Computed values

rhombohedral ZnSiSb2 in R3m, neutral F interstitial defect (F_i), 28-atom cell by vdW-DF-cx → average DOS within approximately ±0.4 eV of the Fermi level 0.203 states/eV per atom
tetragonal Ti2Zr4WHfN8 in I4/mmm by GGA-PBE → average DOS within approximately ±0.4 eV of the Fermi level 0.406 states/eV per atom, mixing enthalpy with respect to P4/mmm HfZr2TiN4 and P4/mmm WZr2TiN4 -18.32 meV atom⁻¹
monoclinic WGeSi in C2/m, As replacing Ge (AsGe), 1 in 12 by GGA-PBE → average DOS within approximately ±0.4 eV of the Fermi level 0.210 states/eV per atom
B19 PtTi by r²SCAN → average DOS within approximately ±0.4 eV of the Fermi level 0.908 states/eV per atom
monoclinic PtNi3Si4 in Pm, Ag replacing Ni (AgNi) (site 2 of 3), 1 in 12 by r²SCAN+rVV10 → average DOS within approximately ±0.4 eV of the Fermi level 0.285 states/eV per atom
Pt2CuIn in P4/mmm by GGA-PBE → average DOS within approximately ±0.4 eV of the Fermi level 0.281 states/eV per atom
trigonal NiPdSi in P31m, neutral Si antisite on the Ni site (SiNi), 27-atom cell by r²SCAN → average DOS within approximately ±0.4 eV of the Fermi level 0.253 states/eV per atom
trigonal WNbS3Se in P3m1, Br replacing S (BrS) (site 2 of 3), 1 in 12 by PBE+D3(BJ) → average DOS within approximately ±0.4 eV of the Fermi level 0.311 states/eV per atom
monoclinic NbTaHf2C4 in P2/m, neutral Ta antisite on the Nb site (TaNb), 32-atom cell by SCAN → average DOS within approximately ±0.4 eV of the Fermi level 0.271 states/eV per atom
A15 V3Ge in Pm-3n by DFT-LDA (remark: doubtful: the average over energy may be far from the value at the Fermi level itself, and can even change the other way) → average DOS within approximately ±0.4 eV of the Fermi level 1.146 states/eV per atom
NbMo3S4Se4 in Pm, Sb substituting for Se (site 1 of 4), 25% Sb by DFT-LDA → average DOS within approximately ±0.4 eV of the Fermi level 0.277 states/eV per atom
rock-salt YSe in Fm-3m by r²SCAN (remark: doubtful) → average DOS within approximately ±0.4 eV of the Fermi level 0.446 states/eV per atom
tetragonal Tl2Au in I4/mcm, neutral missing Au atom (VAu), 24-atom cell by GGA-PBEsol → average DOS within approximately ±0.4 eV of the Fermi level 0.441 states/eV per atom
cubic NiFe in Pm-3m by GGA-PBE → average DOS within approximately ±0.4 eV of the Fermi level 1.474 states/eV per atom, spin polarization P close to the Fermi level -77.85 %, maximum spin magnetic moment on a single atom 2.725 Bohr magnetons; vs lab value: Fe0.5Ni0.5 (alloy, Fm-3m): ordered moment 2.54 μB (single crystal, for Fe, 300 K, disordered, neutron scattering)
monoclinic Al7Ni in C2/m, neutral N interstitial defect (N_i), 32-atom cell by DFT-LDA → average DOS within approximately ±0.4 eV of the Fermi level 0.358 states/eV per atom
ReWS4, two-dimensional structure by GGA-PBE → average DOS within approximately ±0.4 eV of the Fermi level 0.382 states/eV per atom
triclinic Al8C3Si3 in P-1 by GGA-PBEsol → average DOS within approximately ±0.4 eV of the Fermi level 0.262 states/eV per atom
rhombohedral AlInNSb in R3m, neutral missing Sb atom (VSb), 28-atom cell by r²SCAN → average DOS within approximately ±0.4 eV of the Fermi level 0.179 states/eV per atom
monoclinic Al2Zr5C3 in C2/m, P replacing C (PC) (site 2 of 2), 1 in 9 by GGA-PBE → average DOS within approximately ±0.4 eV of the Fermi level 0.372 states/eV per atom
rhombohedral AgAu in R-3m by DFT-LDA → average DOS within approximately ±0.4 eV of the Fermi level 0.287 states/eV per atom
tetragonal Ni12CoFeMn2 in I4/mmm by GGA-PBEsol → average DOS within approximately ±0.4 eV of the Fermi level 1.010 states/eV per atom, spin polarization P close to the Fermi level -38.27 %, maximum spin magnetic moment on a single atom 3.152 Bohr magnetons, mixing enthalpy with respect to P4/mmm MnCoNi6 and P4/mmm MnFeNi6 1.672 meV atom⁻¹
Pt5S2Se8 in C2/m by r²SCAN → average DOS within approximately ±0.4 eV of the Fermi level 0.191 states/eV per atom
trigonal SnHf3Se8 in P-3m1 by r²SCAN+D3(BJ) → average DOS within approximately ±0.4 eV of the Fermi level 0.117 states/eV per atom
GeSi2C2Sn in P3m1 by GGA-PBEsol → average DOS within approximately ±0.4 eV of the Fermi level 0.138 states/eV per atom